palladium tin antimonide (Pd$_{12}$SnSb$_3$) (P4/mmm, No. 123)
functional: DFT-r2SCAN
formation energy: -0.39 eV/atom

C6H7NO5 (P-1)
functional: r2SCAN+rVV10
formation energy: -0.61 eV/atom

Au-Al compound Au$_5$Al$_3$ (Cm, No. 8)
functional: DFT-r2SCAN
formation energy: -0.30 eV/atom

hexagonal elpasolite GaNaCs$_2$F$_6$
functional: DFT-r2SCAN
formation energy: -3.07 eV/atom

SrLaZnGa (F-43m)
functional: DFT-r2SCAN
formation energy: -0.40 eV/atom

Pb$_2$OClF (Cmme, No. 67)
functional: DFT-r2SCAN
formation energy: -1.77 eV/atom

sodium strontium neptunium oxide (NaSr$_2$NpO$_6$) (P2$_1$/c, No. 14)
functional: DFT-r2SCAN
formation energy: -2.91 eV/atom

SrH$_2$BrF$_8$ (P$\bar{1}$, No. 2)
functional: DFT-r2SCAN
formation energy: -1.94 eV/atom

Sc6Hf2Zr (P-6m2)
functional: DFT-r2SCAN
formation energy: 0.04 eV/atom

CaCrAmO4 (P-1)
functional: r2SCAN+U
formation energy: -2.96 eV/atom

C$_{11}$H$_7$Br$_2$N$_5$O$_6$ (P$\bar{1}$, No. 2)
functional: r2SCAN+rVV10
formation energy: -0.18 eV/atom

rubidium cerium scandium sulfide (Rb$_3$CeSc$_2$S$_6$) (C2/m, No. 12)
functional: r2SCAN+rVV10
formation energy: -2.04 eV/atom

C11H12ClFN2O2 (P-1)
functional: r2SCAN+rVV10
formation energy: -0.33 eV/atom

SrNb6Sn6 (P6/mmm)
functional: DFT-r2SCAN
formation energy: -0.26 eV/atom

calcium yttrium bismuth oxide (Ca$_2$YBiO$_6$) (R$\bar{3}$, No. 148)
functional: DFT-r2SCAN
formation energy: -2.64 eV/atom

uranium hafnium zirconium nitride (U$_3$Hf$_2$ZrN$_6$) (C2/m, No. 12)
functional: DFT-r2SCAN
formation energy: -1.79 eV/atom

hafnium titanium telluride (HfTi$_2$Te$_4$) (C2/m, No. 12)
functional: r2SCAN+rVV10
formation energy: -0.87 eV/atom

C$_{20}$H$_{14}$S$_2$ (P2$_1$/c, No. 14)
functional: r2SCAN+rVV10
formation energy: 0.01 eV/atom

Ti-Cu-Zn compound TiCuZn (P$\bar{6}$2m, No. 189)
functional: DFT-r2SCAN
formation energy: -0.19 eV/atom

orthorhombic Ce(IO3)2F2 (#33)
functional: DFT-r2SCAN
formation energy: -1.59 eV/atom

TiHf$_3$As$_2$P$_2$ (P3m1, No. 156)
functional: DFT-r2SCAN
formation energy: -1.32 eV/atom

MgIrPdGa (F-43m)
functional: DFT-r2SCAN
formation energy: -0.60 eV/atom

potassium cerium titanium oxide (KCeTiO$_4$) (P4/nmm, No. 129)
functional: r2SCAN+U
formation energy: -3.28 eV/atom

Mn3Ni12Zn (P4/mmm)
functional: DFT-r2SCAN
formation energy: -0.18 eV/atom

Si6O7Cl10 (P21/m)
functional: r2SCAN+rVV10
formation energy: -2.19 eV/atom

silver zinc antimonide (Ag$_6$ZnSb) (P4/mmm, No. 123)
functional: DFT-r2SCAN
formation energy: 0.04 eV/atom

Ba-Ca-Au-In compound BaCaAu$_2$In (I$\bar{4}$m2, No. 119)
functional: DFT-r2SCAN
formation energy: -0.73 eV/atom

iron cobalt phosphide (Fe$_2$CoP) (I$\bar{4}$, No. 82)
functional: DFT-r2SCAN
formation energy: -0.27 eV/atom

C$_{18}$H$_{34}$MgN$_4$O$_{14}$ (P$\bar{1}$, No. 2)
functional: r2SCAN+rVV10
formation energy: -0.66 eV/atom

Gd3Cu2Ge4 (C2/m)
functional: DFT-r2SCAN
formation energy: -0.74 eV/atom

Y-Cu-Al compound YCu$_5$Al (Pnma, No. 62)
functional: DFT-r2SCAN
formation energy: -0.28 eV/atom

Y$_4$CS$_3$ (Cmmm, No. 65)
functional: DFT-r2SCAN
formation energy: -1.94 eV/atom